Computed values

When the neutral carbon vacancy (V(C)) in monoclinic Si4C (#5) (Si-rich limit, 40-atom supercell) is calculated with PET-OMat-S (machine-learned potential), the defect formation energy is 2.36 eV.
We ran PBEsol on a (100) slab of tetragonal ScHfIr2 (#139) (thickness t = 8.8 Å) (remark: doubtful) and found that its density of states within about 0.2 eV of the Fermi level is 0.596 states/eV per atom.
We ran PBEsol on a neutral Sb vacancy (9-fold site) in K2NaInSb2 (Cmce) (24-atom cell, from the pure elements) and found that its defect formation energy is 1.82 eV.
When a (11-20) slab of rhombohedral Sc4Pd2NiZn (#166) (thickness t = 9.2 Å) is calculated with HSE06 (remark: doubtful: it includes the strain energy of another functional's geometry), the surface energy is 1.27 J/m².
When a (010) film of MgCdHgS3 (about 8 Å thick ({100} on the underlying tetragonal axes)) is calculated with HSE06, the calculated smallest direct gap is 2.517 eV.
We ran PBEsol on Sc3RhGaAl2SnGe (Pm) and found that its longitudinal speed of sound in a polycrystal is 5.845 km/s, its transverse speed of sound in a polycrystal is 3.460 km/s and its elastic Debye temperature is 435.9 K.
We ran PBEsol on Cl substituting for C in V2AlC MAX phase (P63/mmc) (1 in 8) and found that its density of states within about 0.4 eV of the Fermi level is 0.586 states/eV per atom.
When a slab model of the (0001) surface of lanthanum bromide (around 11 angstroms thick, outermost bromine swapped out for chlorine) is calculated with HSE06, the ionization potential is 6.94 eV.
When a molybdenum-for-palladium substitution (Mo(Pd)) (site 1 of 2) in rhombohedral PtPd4Se8 (#166) (x_Mo = 25%) is calculated with r2SCAN+SOC, the density of states within about 0.4 eV of the Fermi level is 0.522 states/eV per atom.
We ran r2SCAN on the neutral germanium vacancy (V(Ge)) in orthorhombic SrCa2In2Ge (#63) (36-atom supercell, referenced to the pure elements) and found that its defect formation energy is 1.95 eV.
We ran vdW-DF-cx on a chlorine-for-sulfur substitution (Cl(S)) in orthorhombic LaSO (#64) (x_Cl = 8.33%) (remark: doubtful: the moment doesn't fit the electron count, so bands are partly filled on this k-mesh) and found that its net spin moment of the cell is 0.839 μB and its largest spin moment on one atom is 0.375 μB.
We ran PET-OMAD-S (machine-learned potential) on monoclinic Sc6As2SeS3 (#5) and found that its bulk modulus is 96 GPa.
We ran r2SCAN on a neutral B interstitial in CaPd2P2 (P2/m) (30-atom cell) and found that its largest shift of a host atom is 1.050 Å.
When a nitrogen-for-oxygen substitution (N(O)) (site 1 of 4) in triclinic potassium plumbite (#2) (1 out of 16) is calculated with r2SCAN, the substitution energy is 4.94 eV.
We ran MS1 on trigonal WMo2O8 (#164) and found that its density of states within about 0.4 eV of the Fermi level is 0.270 states/eV per atom.
When hexagonal Ta4Cu3 (#191) is calculated with EAM (force field), the bulk modulus is 123 GPa.